Calculated properties

Nb2WSe2Te4 (#156), neutral W_Te (site 3 of 4), 36-atom cell, from the pure elements by vdW-DF-cx (remark: doubtful: it includes the strain energy of another functional's geometry) → formation energy 3.25 eV
AuCu4Sn3 (#25), neutral V_Sn (site 1 of 3), 32-atom cell by AM05 → density of states within about 0.4 eV of the Fermi level 0.416 states/eV per atom